First-principles data

According to TM, CTiV (space group #164) (superlattice with a 4 + 4 repeat) (remark: doubtful: the cell isn't fully relaxed) has a N(E) within ~0.4 eV of EF of 0.764 states/eV per atom.
At the DFT-r2SCAN level, the sodium lithium strontium bromide NaLiSrBr4 (space group #8) (under an applied pressure of 1 GPa) (remark: without LO-TO splitting) shows a highest phonon wavenumber at q = 0 (without LO–TO splitting) of 296 cm^-1.
According to DFT-HSE06, PbO2 (lead(IV) oxide) (space group #87) (-4.5% [110] uniaxial strain) has a computed smallest direct gap of 1.674 eV, an energy relative to the unstrained structure of 5.298 meV per atom and a uniaxial stress (tension positive) of -1.923 GPa.
According to DFT-PBEsol, Na2AgBr3 (space group I4/mmm) has a highest phonon frequency at q = 0 for the cell used in the calculation of 169.4 cm^-1.
At the DFT-PBEsol level, the zirconium titanium niobium silicide ZrTiNb2Si2 (space group #99) shows a N(E) within ~0.2 eV of EF of 0.498 states/eV per atom, an elastic modulus C11 of 190.2 GPa, an elastic modulus C12 of 198.7 GPa, an elastic modulus C13 of 79.35 GPa, an elastic modulus C33 of 344.9 GPa and an elastic modulus C44 of 80.84 GPa.
According to HSE06+D3(BJ), Hf2PtS5Se (space group #156) has an average volume per atom of 20.3 Å^3/atom.
According to rVV10, AgNCO (space group P21/m) (-4.5% uniaxial strain along [100], other dimensions held) has a lowest optical phonon frequency at Γ (imaginary shown as negative) of 36.19 cm^-1.
At the DFT-PBEsol level, Zr2C (space group P-3m1) shows an average volume per atom of 16.9 Å^3/atom.
At the DFT-PBEsol level, the calcium tin lead telluride Ca3Sn2PbTe6 (space group #12) shows a longitudinal sound velocity vl (polycrystalline) of 3.629 km/s, a polycrystalline transverse sound velocity of 2.056 km/s and a ΘD (elastic) of 215.1 K.
According to r2SCAN-L, Hf2RhPt3 intermetallic (space group #99) has an average volume per atom of 17.2 Å^3/atom.
At the PBEsol+SOC level, the silver zinc aluminum telluride AgZnAlTe3 (space group #8) shows a me* of 0.08 m₀.
At the optB86b-vdW level, Ag5Sn intermetallic (space group #189) ((0001)-plane biaxial strain: -2%) shows a computed band-gap energy of 0.00 eV.